First-principles data

compound, expt., theory, formation energy [eV atom⁻¹]
zinc-blende BP, "formation enthalpy -27.6 kcal/mol (cubic, 298 K)", DFT (PBEsol), -0.44